First-principles data

r²SCAN run on Mg15Si [No. 187], neutral N interstitial, supercell size: 48 atoms finished: maximum host-atom displacement = 0.109 angstrom
r²SCAN run on Ti3InS6 [R-3], neutral Ti interstitial, 40-atom cell finished: maximum host-atom displacement = 0.563 angstrom
r²SCAN run on fcc Ni, neutral H interstitial, supercell size: 27 atoms finished: maximum host-atom displacement = 0.036 angstrom
r²SCAN run on CrFeIr2 [No. 25], neutral C interstitial, supercell size: 32 atoms (remark: doubtful) finished: maximum host-atom displacement = 0.195 angstrom
r²SCAN run on Mn2Fe2Co [I4/mmm], neutral B interstitial, 25-atom cell (remark: doubtful) finished: maximum host-atom displacement = 0.354 angstrom
r²SCAN run on Ti3VC2 [P63/mmc], neutral N interstitial, 48-atom cell (remark: doubtful: the cells may differ in a second way, such as a distortion that only some of them made, so their differences needn't come from the stated change) finished: maximum host-atom displacement = 0.199 angstrom
r²SCAN run on SrMg4La [F-43m], neutral O interstitial, 24-atom cell finished: maximum host-atom displacement = 0.151 angstrom
r²SCAN run on F2K2O5P2 [No. 15], neutral Cu interstitial, supercell size: 44 atoms finished: maximum host-atom displacement = 0.631 angstrom
r²SCAN run on ordered Hf0.25Ti0.75Zn [No. 123], neutral Hf vacancy defect, supercell size: 32 atoms finished: maximum host-atom displacement = 0.201 angstrom
r²SCAN run on Au6CuPd [No. 123], neutral Cu interstitial, supercell size: 32 atoms finished: maximum host-atom displacement = 1.054 angstrom
r²SCAN run on AuCu6Sn5 [No. 187], neutral Sn interstitial, supercell size: 36 atoms finished: maximum host-atom displacement = 2.513 angstrom
r²SCAN run on HLaS2 [No. 11], neutral H interstitial, supercell size: 32 atoms finished: maximum host-atom displacement = 0.136 angstrom
r²SCAN run on C3Nb2Y2 [No. 2], neutral N interstitial, supercell size: 35 atoms finished: maximum host-atom displacement = 0.089 angstrom
GGA-PBEsol run on RbSbTe2 [No. 160], neutral Sb interstitial, supercell size: 28 atoms finished: maximum host-atom displacement = 1.406 angstrom
r²SCAN run on CuSc4Zr [No. 123], neutral O interstitial, supercell size: 24 atoms finished: maximum host-atom displacement = 0.187 angstrom
r²SCAN run on GeHfPt [No. 62], neutral Pt interstitial, supercell size: 24 atoms finished: maximum host-atom displacement = 0.573 angstrom
r²SCAN run on BaIrO6Rh [No. 149], neutral O interstitial, supercell size: 27 atoms finished: maximum host-atom displacement = 0.776 angstrom
r²SCAN run on AuBaInZn [No. 160], neutral N interstitial, supercell size: 32 atoms finished: maximum host-atom displacement = 0.521 angstrom
HSE06 run on Cd5PbS2Se4 [No. 8], neutral Pb interstitial, supercell size: 36 atoms finished: maximum host-atom displacement = 2.224 angstrom
r²SCAN run on YAu2Ga2 [I4/mmm], neutral Au interstitial, 25-atom cell finished: maximum host-atom displacement = 0.790 angstrom
r²SCAN run on BaCu2GeS4 [No. 152], neutral H interstitial, supercell size: 24 atoms finished: maximum host-atom displacement = 1.012 angstrom
GGA-PBEsol run on ordered LaP0.5As0.5 [No. 123], neutral P interstitial, supercell size: 32 atoms finished: maximum host-atom displacement = 0.383 angstrom
r²SCAN run on BaHf4S8 [No. 166], neutral Ar interstitial, supercell size: 26 atoms finished: maximum host-atom displacement = 0.147 angstrom
HSE06+D3 run on ordered BeCl1.5I0.5 [No. 8], neutral Be vacancy defect, supercell size: 36 atoms finished: maximum host-atom displacement = 0.940 angstrom